formula	symmetry	system	method	remark	result	experiment
double perovskite MnCoY2O6	-	(010) surface plane, 8.3 Å thick film	r2SCAN meta-GGA	-	net magnetic moment 0.66 μB/atom	-
α-osmium tetraphosphide	-	-	optB86b-vdW	-	computed widest gap near the Fermi level 0.659 eV; computed gap between filled and empty levels 0.659 eV	band gap 0.4 eV (r, CdP4 type, powder, 300 to 500 K, thermal gap, twice the resistivity activation energy, resistivity vs temperature)
trigonal VCdCsCl6	P312	neutral Cl self-interstitial, 27-atom host supercell	DFT (PBEsol)	-	computed gap between filled and empty levels 0.028 eV	-
triclinic NiBa2Te4O10Cl2	P-1	-	r2SCAN+rVV10	-	largest spin moment on one atom 1.641 μB	-
hexagonal strontium oxide	P63/mmc	(10-11) surface plane, 6.0 Å thick film	rigid-ion Morse (force field)	-	surface energy 0.84 J/m2	-
L12 MnPt3	Pm-3m	Al substituting for Mn, 1 in 8	DFT-LDA	-	density of states within about 0.4 eV of the Fermi level 0.787 states/eV per atom; spin polarisation near the Fermi level 36.81 %; net spin moment of the cell 28.56 μB; largest spin moment on one atom 3.633 μB	-
cubic AuBaGe	P213	substitutional Pt impurity at the Au site, 12.5% Pt doping	BEEF-vdW	-	density of states within about 0.4 eV of the Fermi level 0.486 states/eV per atom	-
NiCo2	-	(001)-oriented film, ≈10-Å-thick layer, film plane {100} in the underlying cubic frame, outermost Co exchanged for Ru	DFT (PBEsol)	doubtful	density of states within about 0.2 eV of the Fermi level 1.329 states/eV per atom; spin polarisation near the Fermi level -25.36 %	-
rhombohedral PtIr3	R-3m	(11-20) surface plane, 6.8 Å thick film	DFT (PBEsol)	-	density of states within about 0.2 eV of the Fermi level 1.405 states/eV per atom	-
tetragonal Au2LaGe2	P4/nmm	neutral La-on-Au antisite (5-fold site), 30-atom host supercell	r2SCAN meta-GGA	-	mean outward shift of the defect site's first shell of neighbours 0.335 Å; largest shift of a host atom 0.515 Å	-
monoclinic K2RbFrCl4	P2/m	-	DFT (PBEsol)	-	formation energy -1.95 eV/atom	-
monoclinic CuIr5MoW5	Pm	substitutional vanadium impurity at the W site (site 5 of 5), 1 in every 10 substituted	MACE-MPA-0 (machine-learned potential)	-	substitution energy -0.46 eV	-
rhombohedral Ni4Pt3	R3m	-	r2SCAN meta-GGA	-	net magnetic moment 0.62 μB/atom	-
monoclinic CuNiLa2Si4	C2	substitutional Al impurity at the Si site (site 4 of 4), 1 in every 16 substituted	r2SCAN meta-GGA	-	density of states within about 0.4 eV of the Fermi level 0.322 states/eV per atom	-
ZrPtZn2	F-43m	Ag substituting for Zn (next to 4 Pt and 4 Zn), 1 in 16	DFT (PBEsol)	-	substitution energy 0.62 eV	-
monoclinic MnMo2V6	C2/m	(010) surface plane, 6.4 Å thick film	WC	doubtful: it includes the strain energy of another functional's geometry	surface energy 3.10 J/m2	-
orthorhombic InAu2Mg3	Pmc21	(110) surface plane, 11.9 Å thick film	HSE06 hybrid DFT	-	computed band gap 0.00 eV	-
rhombohedral OsBaF6	R-3m	substitutional Pb impurity at the Ba site, 1 in every 4 substituted	DFT (PBEsol)	-	substitution energy 5.27 eV	-
rhombohedral calcium iridate	R-3	-	optB88-vdW	-	density of states within about 0.2 eV of the Fermi level 0.672 states/eV per atom; spin polarisation near the Fermi level -20.30 %; largest spin moment on one atom 0.427 μB	-
Hf3C2Sn MAX phase	-	substitutional Bi impurity at the Sn site, 1 in every 6 substituted	r2SCAN+SOC	-	density of states within about 0.4 eV of the Fermi level 0.255 states/eV per atom	-
rhombohedral Zr8C4N3O	R-3m	neutral C vacancy (site 2 of 2), 32-atom host supercell	DFT (PBEsol)	-	density of states within about 0.4 eV of the Fermi level 0.285 states/eV per atom	-
InAl4PAs4	Cm	(010) surface, 4.0 Å film	rMS-RPBEl	-	electron affinity 3.46 eV	-
rhombohedral WV4	R-3m	(0001) surface plane, 13.0 Å thick film	mTASK	doubtful	work function 3.16 eV	-
trigonal Mo2WZrS8	P3m1	substitutional Bi impurity at the Zr site, 1 in every 4 substituted	rVV10	-	density of states within about 0.4 eV of the Fermi level 0.150 states/eV per atom	-